First-principles data

a free-standing (101) film of 8 cation layers cut from polar orthorhombic (Pca21) Hf0.5Zr0.5O2, polar axis c, Hf and Zr in alternate planes, with 1 × (Cl⁻ added on the positive face and H⁺ added on the negative face) per 37 Å² cell by r2SCAN+rVV10 (remark: not checked against measurements) -> relative polar displacement (film center/bulk, along P<sub>bulk</sub>) 110 %, abs. IP polar displacement, cations vs. anions, film center 0.225 Å, out-of-plane cation displacement relative to the anions at the slab centre (towards the positive face) 0.223 Å
a free-standing (110) film of 5 cation layers cut from polar orthorhombic (Pmn21) HfO2, indexed on a 3.4 × 5.1 × 3.8 Å cell, at +3% biaxial strain, bare by r2SCAN+rVV10 (remark: not checked against measurements) -> relative polar displacement (film center/bulk, along P<sub>bulk</sub>) 102 %, abs. IP polar displacement, cations vs. anions, film center 0.345 Å, absolute out-of-plane polar displacement of the cations with respect to the anions at mid-film 0.000 Å
a free-standing (10-10) film of 5 cation layers cut from wurtzite (P63mc) AlN, bare by r2SCAN+rVV10 (remark: not checked against measurements) -> relative polar displacement (film center/bulk, along P<sub>bulk</sub>) 102 %, abs. IP polar displacement, cations vs. anions, film center 0.600 Å, absolute out-of-plane polar displacement of the cations with respect to the anions at mid-film 0.000 Å
free-standing wurtzite (P6_3mc) GaN(10-10) slab with 3 cation layers, before adsorption by r2SCAN+rVV10 (remark: not checked against measurements) -> relative polar displacement (film center/bulk, along P<sub>bulk</sub>) 108 %, abs. IP polar displacement, cations vs. anions, film center 0.692 Å, absolute out-of-plane polar displacement of the cations with respect to the anions at mid-film 0.000 Å
isolated slab with 8 metal-atom layers built from bulk ferroelectric Pca21 ZrO<sub>2</sub> in the (101) orientation, polar c axis, 1 O replaced by N on the positive surface and 1 by F on the negative surface per 37 Å² cell by r2SCAN+rVV10 (remark: not checked against measurements) -> relative polar displacement (film center/bulk, along P<sub>bulk</sub>) 93 %, abs. IP polar displacement, cations vs. anions, film center 0.177 Å, out-of-plane cation displacement relative to the anions at the slab centre (towards the positive face) 0.205 Å